With r²SCAN, we obtain for MgNb (C2/m) (no spin) a theoretical density of 4.79 g/cm^3, a cohesive energy of 4.05 eV atom⁻¹ and an electronic DOS g(E_F) of 0.879 per eV per atom.